Computed values

According to r2SCAN+rVV10, a shorted MIM capacitor with a wurtzite Al<sub>0.67</sub>Sc<sub>0.33</sub>N(0001) dielectric and Pt(111) electrodes (8 cation planes thick, ordered alloy with zigzag chains of the rarer cation, fcc Pt strained to fit the film, abrupt single-domain model, polarized from bottom to top, with one N moved from the film's outermost layer into the electrode at the top interface, one per 55 Å², neutral cell, planes counted from the interface that the polarization points away from) (remark: not checked against measurements) has a defect-induced band shift relative to the Fermi level in cation plane 1 of -0.11 eV, a defect-induced band shift relative to the Fermi level in cation plane 2 of -0.22 eV, a defect-induced band shift relative to the Fermi level in cation plane 3 of -0.35 eV, a defect-induced band shift relative to the Fermi level in cation plane 4 of -0.49 eV, a defect-induced band shift relative to the Fermi level in cation plane 5 of -0.65 eV and a defect-induced band shift relative to the Fermi level in cation plane 6 of -0.77 eV.